Simulation summary

Q: What does MEAM (force field) give for B2 CoFe in Pm-3m (at 6 GPa) (remark: without LO-TO splitting)?
A: The top zone-centre optical mode is 301 cm^-1.

Q: What does PBE+SOC give for ZrSiC2 in No. 186?
A: The ΔH_f is -0.04 eV/atom.

Q: What does PBEsol give for EuGeN2 in P3m1 (-2% biaxial strain in the (0001) plane)?
A: The mean atomic volume is 15.1 A^3/atom.

Task: estimate the PBE+D3(BJ) result for HfTaSe4 in P2/m.
Answer: density of states within about 0.2 eV of the Fermi energy 0.354 states/eV per atom, Drude plasma energy ħω_p averaged over directions 3.606 eV and bulk resistivity × MFP, directional mean 22.17 10⁻¹⁶ Ω m²